Calculated properties

## CsSr2BiO5 in Immm
SevenNet-l3i5 (machine-learned potential) results
G_H: 40.75 GPa
Hill-averaged Young's modulus: 103.3 GPa
Hill-averaged Poisson ratio: 0.267
aggregate compressional wave velocity V_P: 4.623 km/s
transverse wave speed c_T in a polycrystalline solid: 2.606 km/s
Debye temperature (elastic): 327.2 K

## Cu₃Pt₅ in No. 123
MACE-MPA-0 (machine-learned potential) results
G_H: 69.81 GPa
Hill-averaged Young's modulus: 187.4 GPa
C11: 345.7 GPa
C12: 92.71 GPa
C13: 169.0 GPa
C33: 235.0 GPa

## Hg₂Sr₃P₄ in No. 12
PET-MAD-S 1.6 (machine-learned potential) results
G_H: 28.48 GPa
Hill-averaged Young's modulus: 71.86 GPa
Hill-averaged Poisson ratio: 0.262
aggregate compressional wave velocity V_P: 3.873 km/s
transverse wave speed c_T in a polycrystalline solid: 2.201 km/s
Debye temperature (elastic): 250.0 K

## BaTaCoO6 in P312
GGA-PBEsol results
G_H: 35.13 GPa
Hill-averaged Young's modulus: 94.20 GPa
C11: 191.9 GPa
C12: 102.0 GPa
C13: 62.02 GPa
C33: 109.2 GPa

## ZrCo3 in Pm-3m
EAM (force field) results
G_H: 65.43 GPa
Hill-averaged Young's modulus: 173.9 GPa
C11: 221.0 GPa
C12: 143.8 GPa
C44: 93.13 GPa
Hill-averaged Poisson ratio: 0.329

## Al₃GaP₃As in No. 156
GFN1-xTB (tight binding) results
G_H: 35.29 GPa
Hill-averaged Young's modulus: 90.41 GPa
C11: 121.8 GPa
C12: 50.14 GPa
C13: 33.97 GPa
C33: 139.9 GPa

## Ag₃ZnCu₂Y₆ in No. 107
SevenNet-l3i5 (machine-learned potential) results
G_H: 19.72 GPa
Hill-averaged Young's modulus: 53.75 GPa
C11: 97.30 GPa
C12: 41.84 GPa
C13: 54.24 GPa
C33: 91.16 GPa

## Pt₇Au₂ in No. 162
MACE-MPA-0 (machine-learned potential) results
G_H: 45.55 GPa
Hill-averaged Young's modulus: 127.8 GPa
C11: 301.4 GPa
C12: 193.3 GPa
C13: 174.7 GPa
C33: 287.3 GPa

## MoCrSi₂C₄ in No. 156
PET-OMat-S (machine-learned potential) results
G_H: 78.41 GPa
Hill-averaged Young's modulus: 206.3 GPa
C11: 306.1 GPa
C12: 106.5 GPa
C13: 129.0 GPa
C33: 344.1 GPa

## CI₃F in No. 62
PET-MAD-S 1.6+D3(BJ) (machine-learned potential) results
G_H: 4.32 GPa
Hill-averaged Young's modulus: 11.28 GPa
Hill-averaged Poisson ratio: 0.307

## HfGe₇N₈O₄ in No. 44
MACE-MPA-0 (machine-learned potential) results
G_H: 40.92 GPa
Hill-averaged Young's modulus: 112.8 GPa
Hill-averaged Poisson ratio: 0.378
aggregate compressional wave velocity V_P: 6.334 km/s
transverse wave speed c_T in a polycrystalline solid: 2.809 km/s
Debye temperature (elastic): 393.3 K

## Pt₃Ni in No. 221, in the NiCd₃ lattice
PET-OMat-S (machine-learned potential) results
G_H: 20.47 GPa
Hill-averaged Young's modulus: 54.52 GPa
C11: 81.47 GPa
C12: 40.21 GPa
C44: 20.36 GPa
Hill-averaged Poisson ratio: 0.332

## CuRuCa₂O₆ in No. 146
MACE-MPA-0 (machine-learned potential) results
G_H: 24.30 GPa
Hill-averaged Young's modulus: 67.58 GPa
C11: 189.9 GPa
C12: 118.2 GPa
C13: 64.10 GPa
C33: 113.0 GPa

## Ni₂RhMo in No. 123
PET-OMat-S (machine-learned potential) results
G_H: 93.19 GPa
Hill-averaged Young's modulus: 246.7 GPa
C11: 337.5 GPa
C12: 190.4 GPa
C13: 186.9 GPa
C33: 299.2 GPa

## ZnCd₅S₃Se₃ in No. 156
Stillinger-Weber (force field) results
G_H: 36.19 GPa
Hill-averaged Young's modulus: 90.72 GPa
C11: 112.4 GPa
C12: 39.42 GPa
C13: 33.26 GPa
C33: 115.4 GPa

## Ag₂Cu₇ in No. 162
MACE-MPA-0 (machine-learned potential) results
G_H: 39.32 GPa
Hill-averaged Young's modulus: 106.2 GPa
C11: 186.2 GPa
C12: 94.20 GPa
C13: 75.47 GPa
C33: 200.2 GPa

## CaZnGe2O6 in R-3
MACE-MPA-0 (machine-learned potential) results
G_H: 51.23 GPa
Hill-averaged Young's modulus: 132.2 GPa
C11: 252.3 GPa
C12: 101.3 GPa
C13: 27.58 GPa
C33: 171.0 GPa

## Rh₄V₄As₃P in No. 6
PET-OMat-S (machine-learned potential) results
G_H: 75.01 GPa
Hill-averaged Young's modulus: 196.0 GPa
Hill-averaged Poisson ratio: 0.306
aggregate compressional wave velocity V_P: 5.636 km/s
transverse wave speed c_T in a polycrystalline solid: 2.978 km/s
Debye temperature (elastic): 408.8 K

## MoV2N in P4/nmm
PET-OMat-S (machine-learned potential) results
G_H: 88.31 GPa
Hill-averaged Young's modulus: 235.9 GPa
C11: 394.4 GPa
C12: 214.2 GPa
C13: 139.6 GPa
C33: 383.8 GPa

## Sc₂SeTe₂ in No. 166
rVV10 results
G_H: 20.87 GPa
Hill-averaged Young's modulus: 51.89 GPa
C11: 80.20 GPa
C12: 20.94 GPa
C13: 15.07 GPa

## Zr2PtNiGe2 in R3m
MACE-MPA-0 (machine-learned potential) results
G_H: 61.22 GPa
Hill-averaged Young's modulus: 163.0 GPa
C11: 242.2 GPa
C12: 122.8 GPa
C13: 112.5 GPa
C33: 271.1 GPa

## Al₉CoRuTa in No. 146
PET-OMat-S (machine-learned potential) results
G_H: 56.27 GPa
Hill-averaged Young's modulus: 145.6 GPa
C11: 168.2 GPa
C12: 91.77 GPa
C13: 78.12 GPa
C33: 234.6 GPa

## Al₄NiPtRu₂ in No. 99, in the Ru₂CoNiAl₄ lattice
MACE-MPA-0 (machine-learned potential) results
G_H: 108.5 GPa
Hill-averaged Young's modulus: 285.3 GPa
C11: 366.3 GPa
C12: 197.9 GPa
C13: 199.5 GPa
C33: 382.3 GPa

## Cd3ZnTe4 in R3m
Stillinger-Weber (force field) results
G_H: 20.01 GPa
Hill-averaged Young's modulus: 52.38 GPa
C11: 77.78 GPa
C12: 33.37 GPa
C13: 29.00 GPa
C33: 73.59 GPa